DFT results

* Ca-substituted BaTiO3 perovskite (1 Ca replacing Ti, 1 O vacancy, 8-f.u. cell), lowest arrangement found, stress-free, space group Pm, pseudocubic axes a ≤ b ≤ c: LDA (remark: not checked against measurements; functionals give different space groups; includes local shifts around the defects) polar displacement parallel to b averaged over titanium sites 0.146 Å